transition-state theory on ωB97M-V//r2SCAN+rVV10 predicts that the reaction PH2(tBu) → PH(tBu)* + H* (opening one of the surface's Si-O bonds; PH2(tBu) = (tert-butyl)phosphine) on dried a-SiO<sub>2</sub> with strained, exposed Si sites and 1.4 free OH/nm² (cell footprint 1.45 nm², gas pressure set to 10 Pa) (remark: r2SCAN+rVV10 missed its lab check on sticking probabilities; one patch of a glass that a learned potential made; the product can fall back, so it assumes a further step that takes 1 s; the slab has a lower form; with estimated vibrations) has a log10 of the net rate per site in s⁻¹ at 150 °C, ignoring competing reactions of -5.9, a log10 of the net rate per site in s⁻¹ at 250 °C, ignoring competing reactions of -7.1, a log10 of the net rate per site in s⁻¹ at 350 °C, ignoring competing reactions of -8.1 and a log10 of the net rate per site in s⁻¹ at 450 °C, ignoring competing reactions of -8.7.